Task: estimate the r2SCAN result for diffusion of interstitial Mn in corundum Al2O3 (1+ charge state) (remark: At the highest saddle the closed shell isn't the lowest electronic state; If the spin changes on the way, to 4 unpaired electrons, the barrier in r2SCAN could be as low as 2.69 eV; If the spin changes on the way, to 4 unpaired electrons, the barrier in HSE06 could be as low as 2.47 eV; If the spin changes on the way, to 2 unpaired electrons, the barrier in r2SCAN in the smaller cell could be as low as 3.43 eV).
Answer: migration energy in the (0 0 1) plane 4.37 eV and upper limit on E_mig for 3D diffusion 4.53 eV

Q: What does CCSD(T) embedded in RPA+ give for diffusion of interstitial Ag in hexagonal BN (1+ charge state) (remark: In this method r2SCAN's two structures are level within 0.03 eV, so they probably aren't its own minimum and saddle, and its own barrier may be higher; this method missed its lab check)?
A: The diffusion barrier in the (0 0 1) plane is 0.01 eV.

Task: estimate the r2SCAN result for diffusion of interstitial Mo in tetragonal SrTiO3 (6+ charge state) (remark: In r2SCAN a form with the displaced host atom further from the guest, or the host further rearranged, lies up to 0.1 eV below the lowest compact form; this method missed its lab check).
Answer: ΔEm for three-dimensional migration 3.28 eV

Task: estimate the CCSD(T) embedded in RPA+ result for diffusion of interstitial F in β-Ga2O3 (1+ charge state) (remark: The lowest form's or the saddle's largest moves, in the smaller cell and then in HSE06, add up to over 0.8 Å, so HSE06's value is less sure; At the highest saddle the closed shell isn't the lowest electronic state; In earlier runs, with structures that HSE06 relaxed itself, its barrier was 1.94 eV, so r2SCAN's may not suit this or the later methods; this method missed its lab check).
Answer: Em along [0 1 0] 1.44 eV

Task: estimate the RPA+ on HSE06's orbitals result for diffusion of interstitial Fe in diamond-cubic C (neutral charge state, unpaired electrons: 2).
Answer: ΔEm for three-dimensional migration 0.89 eV

Q: What does r2SCAN give for diffusion of interstitial In in AlAs (3+ charge state)?
A: The ΔEm for 3D migration is 1.55 eV.

Q: What does HSE06 give for diffusion of interstitial Zn in Si (2+ charge state)?
A: The ΔEm for 3D migration is 0.42 eV.

Task: estimate the RPA+ on HSE06's orbitals result for diffusion of interstitial Na in zinc-blende ZnS (1+ charge state) (remark: this method missed its lab check).
Answer: ΔEm for three-dimensional migration 1.03 eV

Task: estimate the HSE06 on a learned potential's paths result for migration of the In vacancy in InNbO4 in P2/c, no. 13 (ion charge: 3, path: the easiest).
Answer: diffusion barrier 2.26 eV

Task: estimate the HSE06 result for Ge migration by the interstitial mechanism in GaAs (zinc-blende, charge 0).
Answer: ΔEm for three-dimensional migration 0.80 eV

Q: What does r2SCAN give for B migration by the interstitial mechanism in SiC (3C, charge +3) (remark: this method missed its lab check)?
A: The ΔEm for three-dimensional migration is 2.91 eV.

Q: What does HSE06 give for As migration by the interstitial mechanism in In2O3 (bixbyite, charge +3) (remark: this method missed its lab check)?
A: The ΔEm for three-dimensional migration is 1.66 eV.

Q: What does r2SCAN+rVV10 on a learned potential's paths give for Sb migration by the interstitial mechanism in AlSb in F-43m (path: the easiest)?
A: The diffusion barrier is 0.61 eV.

Task: estimate the r2SCAN on a learned potential's paths result for Cu migration by the vacancy mechanism in Cu in Fm-3m (path: the easiest).
Answer: diffusion barrier 0.80 eV

Task: estimate the HSE06 result for Br migration by the interstitial mechanism in HfZrO4 in Pc (ordered ferroelectric, charge -1) (remark: In r2SCAN a form with the displaced host atom further from the guest, or the host further rearranged, lies up to 0.6 eV below the lowest compact form).
Answer: Em along [1 0 0] 1.13 eV

Task: estimate the CCSD(T) embedded in RPA+ result for diffusion of interstitial As in InP (1+ charge state) (remark: The lowest form's or the saddle's largest moves, in the smaller cell and then in HSE06, add up to over 0.8 Å, so HSE06's value is less sure; The region's orbitals weren't clearly set apart from the rest in both structures, so the two regions may not be alike).
Answer: ΔEm for three-dimensional migration 0.61 eV